Computed values

With DFT (LDA), we obtain for CsRbBr2F4 in R-3m, rhombohedral (remark: doubtful: it relaxed to a cell whose proportions differ from the given one's by over 8%) a formation energy of -2.30 eV/atom.

Calculations on TaPt6Ge in P4/mmm with optB88-vdW yield a formation energy of -0.43 eV/atom.